Computed values

DFT (PBE) gives Ge5Si (space group R3) a lattice parameter a of 6.969 Å and a cell length c of 19.92 Å. DFT (PBEsol) predicts that Al substituting for Sn in SnSiO4 (space group Cmmm) (under +1% of biaxial strain in the (001) plane ({001} on the underlying tetragonal axes), 1 in 4) has a lattice parameter a of 6.338 Å, a b lattice parameter of 6.501 Å, a cell length c of 2.873 Å, a mean dopant–neighbour distance over the 6 closest atoms of 1.947 Å and a volume change per atom of -2.193 %. DFT (PBE) predicts that C replacing N (C_N) in spinel germanium nitride (12.5% C) has a lattice parameter a of 8.366 Å, a mean dopant–neighbour distance over the 4 closest atoms of 2.009 Å and a volume change per atom of 1.962 %. DFT (PBEsol) gives a (0001)-oriented slab of Al2O3 (alumina) (about 9 Å thick) a lattice parameter a of 4.792 Å, a ⟨dNN⟩ of 1.800 Å and a thickness between the outermost atoms of 6.649 Å. DFT (PBEsol) gives FeCo6Pt (space group P4/mmm) a lattice parameter a of 3.548 Å and a cell length c of 7.087 Å. DFT (r2SCAN) gives Cd3SSe2 (space group Cm) a lattice parameter a of 15.79 Å, a b lattice parameter of 4.281 Å and a cell length c of 10.18 Å. DFT (r2SCAN) gives Nb replacing Zr (Nb_Zr) (site 1 of 3) in Zr5TiN6 (space group Pmmm) (1 in 10) a lattice parameter a of 3.198 Å, a b lattice parameter of 4.523 Å, a cell length c of 9.596 Å, a mean dopant–neighbour distance over the 6 closest atoms of 2.254 Å and a volume change per atom of -1.089 %. DFT (PBEsol) gives As replacing O (As_O) in CuO (cupric oxide) (space group P4_2/mmc) (1 in 16) a lattice parameter a of 2.945 Å, a cell length c of 5.148 Å, a mean dopant–neighbour distance over the 4 closest atoms of 2.246 Å and a volume change per atom of 4.273 %. DFT (PBEsol) gives Ni2In3 (space group P-3m1) a lattice parameter a of 4.352 Å, a cell length c of 5.285 Å, a mass per unit volume of 8.849 g cm⁻³, a ⟨dNN⟩ of 2.617 Å and a shortest interatomic distance of 2.616 Å. Experiment gives it a = 4.387, c = 5.295 Å (δ', D5_13). DFT (PBE) gives trigonal tellurium a lattice parameter a of 4.513 Å, a cell length c of 5.957 Å, a mass per unit volume of 6.050 g cm⁻³, a ⟨dNN⟩ of 2.892 Å and a shortest interatomic distance of 2.892 Å. When Te (P3121) is measured, a = 4.45, c = 5.93 Å (298 K) and the density is 6.24 g/cm³ (hexagonal-rhombohedral, 293 K). PBE+D3(BJ) predicts that Cl substituting for Br in RuBr3 (space group P63/mcm) (1 in 18) has a lattice parameter a of 6.392 Å, a cell length c of 5.822 Å, a mean dopant–neighbour distance over the 2 closest atoms of 2.370 Å and a volume change per atom of -0.663 %. DFT (PBE) predicts that O replacing N (O_N) (site 1 of 2) in β-silicon nitride (1 in 24) has a lattice parameter a of 7.669 Å, a cell length c of 2.942 Å, a mean dopant–neighbour distance over the 3 closest atoms of 1.821 Å and a volume change per atom of 0.694 %. DFT (PBE) gives Si replacing P (Si_P) in Li3PS4 (lithium thiophosphate) (space group Fmm2) (under -0.75% of biaxial strain in the (110) plane (on the ordered crystal's own axes), 1 in 4) a lattice parameter a of 7.837 Å, a b lattice parameter of 8.038 Å, a cell length c of 10.12 Å, a mean dopant–neighbour distance over the 4 closest atoms of 2.135 Å and a volume change per atom of 0.577 %. DFT (PBEsol) predicts that LiMg7 (space group P-6m2) has a lattice parameter a of 3.182 Å and a cell length c of 20.14 Å. DFT (PBEsol) predicts that WMoO6 (space group Cmm2) has a lattice parameter a of 10.72 Å, a b lattice parameter of 10.74 Å and a cell length c of 3.881 Å. DFT (PBEsol) predicts that N replacing O (N_O) (3-fold site) in MgV2O6 (magnesium metavanadate) (space group C2/m) (8.33% N) has a lattice parameter a of 10.05 Å, a b lattice parameter of 3.460 Å, a cell length c of 7.055 Å, a ⟨dNN⟩ at the dopant site of 1.734 Å and a volume change per atom of 2.982 %. DFT (LDA) gives InAlAsSb (space group P3m1) a lattice parameter a of 4.261 Å and a cell length c of 7.083 Å. r²SCAN+D3(BJ) gives Bi replacing W (Bi_W) in WMoS3Se (space group P3m1) (1 in 4) a lattice parameter a of 3.311 Å, a cell length c of 12.35 Å, a mean dopant–neighbour distance over the 6 closest atoms of 2.624 Å and a volume change per atom of 5.471 %. DFT (PBEsol) predicts that Br replacing Se (Br_Se) in MgCdSSe (space group R3m) (14.3% Br) has a lattice parameter a of 4.195 Å, a cell length c of 20.34 Å, a mean dopant–neighbour distance over the 4 closest atoms of 2.804 Å and a volume change per atom of 2.277 %. DFT (PBE) gives N replacing O (N_O) (site 1 of 5) in Y2GeSiO7 (space group Cm) (1 in 21) a lattice parameter a of 7.019 Å, a b lattice parameter of 9.167 Å, a cell length c of 4.894 Å, a ⟨dNN⟩ at the dopant site of 1.818 Å and a volume change per atom of 0.625 %. DFT (PBE) gives vanadium replacing Hf in HfNbO4 (space group P-4m2) (1 in 4) a lattice parameter a of 3.549 Å, a cell length c of 5.131 Å, a mean dopant–neighbour distance over the 4 closest atoms of 1.856 Å and a volume change per atom of -1.899 %. DFT (PBE) gives an ultrathin sheet of InGa2Al3Te6 a lattice parameter a of 7.217 Å and a thickness between the outermost atoms of 5.143 Å. DFT (PBEsol) predicts that Fe6CoPt (space group P4/mmm) has a lattice parameter a of 4.048 Å and a cell length c of 5.751 Å. DFT (PBEsol) predicts that In replacing Cd (In_Cd) in Cd2AsP3 (space group C2) (1 in 8) has a lattice parameter a of 9.055 Å, a b lattice parameter of 7.555 Å, a cell length c of 4.562 Å, a mean dopant–neighbour distance over the 4 closest atoms of 2.680 Å and a volume change per atom of 1.176 %. DFT (PBE) predicts that GaAl2As3 (space group I-4m2) has a lattice parameter a of 4.062 Å and a cell length c of 17.18 Å. DFT (r2SCAN) gives In3P2As (space group I4/mmm) a lattice parameter a of 3.936 Å and a cell length c of 16.66 Å. DFT (PBE) predicts that Se replacing S (Se_S) in Zn2STe (space group R3m) (1 in 7) has a lattice parameter a of 4.125 Å, a cell length c of 20.21 Å, a mean dopant–neighbour distance over the 4 closest atoms of 2.536 Å and a volume change per atom of 0.983 %. PBE+D3(BJ) gives Cl replacing Se (Cl_Se) (next to 3 Mo) in TaMoS2Se2 (space group P3m1) (1 in 8) a lattice parameter a of 3.285 Å, a cell length c of 12.19 Å, a mean dopant–neighbour distance over the 3 closest atoms of 2.482 Å and a volume change per atom of -1.619 %. DFT (PBEsol) predicts that I substituting for Br in YBi2O4Br (space group P4/mmm) (1 in 4) has a lattice parameter a of 3.870 Å, a cell length c of 9.216 Å, a mean dopant–neighbour distance over the 20 closest atoms of 3.673 Å and a volume change per atom of 1.687 %. DFT (LDA) gives TiNi5 (space group F-43m) a lattice parameter a of 6.409 Å. DFT (r2SCAN) predicts that Zr replacing Sr (Zr_Sr) in B2 SrCd (12.5% Zr) has a lattice parameter a of 3.963 Å, a mean dopant–neighbour distance over the 8 closest atoms of 3.097 Å and a volume change per atom of -5.672 %. DFT (r2SCAN) predicts that C replacing N (C_N) (site 4 of 4) in Sn3N4 (tin nitride) (space group P31c) (1 in 16) has a lattice parameter a of 9.151 Å, a cell length c of 6.582 Å, a mean dopant–neighbour distance over the 3 closest atoms of 2.111 Å and a volume change per atom of 0.652 %.